Q: What does r2SCAN meta-GGA give for NiAl (CsCl prototype), Σ5 (310)[001] symmetric tilt GB, Si on Ni site (site of lowest segregation energy, one solute atom per 0.78 nm²)?
A: The shortest Si–Ni interatomic distance involving the solute is 2.16 Å, the shortest Si–Al interatomic distance involving the solute is 2.37 Å and the Voronoi cell volume of the Si solute is 12.5 Å³.